Compound	System	Method	Remark	Result
Sr-site-substituted SrZrO3 in the perovskite structure (1 Zn per 8 f.u.)	σ = 0, SG Pm	r²SCAN+rVV10	not checked against measurements	average Sr bond length 2.642 Å; shortest bond distance involving strontium 2.463 Å; Sr effective coordination number 7.6; max. Sr displacement from ideal site 0.26 Å; average Zn bond length 2.032 Å; shortest bond distance involving zinc 1.975 Å
Bi–K co-substituted SrZrO3 perovskite, 1 Bi + 1 K on Sr sites in a 8-f.u. cell	minimum-energy configuration among those examined, symmetry P1, at zero applied stress	r²SCAN+rVV10	not checked against measurements; functionals give different space groups	average Sr bond length 2.670 Å; shortest bond distance involving strontium 2.490 Å; Sr effective coordination number 7.9; max. Sr displacement from ideal site 0.25 Å; average Bi bond length 2.415 Å; shortest bond distance involving bismuth 2.318 Å
Sr5Zr4O13 in the Ruddlesden-Popper structure	stress-free, space group Cmc21	r²SCAN+rVV10	not checked against measurements	average Sr bond length 2.639 Å; shortest bond distance involving strontium 2.433 Å; Sr effective coordination number 7.1; max. Sr displacement from ideal site 0.22 Å; average Zr bond length 2.096 Å; shortest bond distance involving zirconium 2.083 Å
polar o-HfO2 with 6.25% of the cations replaced by Sr and 3.12% of the O sites left vacant as compensation	(111) growth plane, 0% biaxial strain, disorder represented by a single quasi-random Hf30Sr2O62 supercell	r²SCAN+rVV10	-	average bond length of Sr 2.446 Å